{"formula": "underdense amorphous InGaZnO4 of density 5.24 g/cm³", "case": "Zn atom (neighbours O at 1.81, 1.83 and 2.02 Å; nearest metal Ga at 3.02 Å; 2.45 Å from the defect) at an O vacancy (charge +1; the missing O was bonded to 1 Ga and 3 Zn; nearest metals Ga at 1.8 Å, Zn at 2.5 Å, Zn at 2.5 Å, Zn at 2.7 Å and Zn at 3.7 Å)", "xc": "DFT (r2SCAN)", "remark": "not checked against measurements; a learned potential made the glass; the isotropic part lacks core polarization; this form is never the stable one in HSE06", "isotropic HFCC of ⁶⁷Zn [MHz]": -6.1, "⁶⁷Zn hyperfine tensor eigenvalue closest to zero [MHz]": -2.6, "zinc-67 principal hyperfine parameter A of intermediate magnitude [MHz]": -6.3, "principal value of A(⁶⁷Zn) with the largest magnitude [MHz]": -9.4}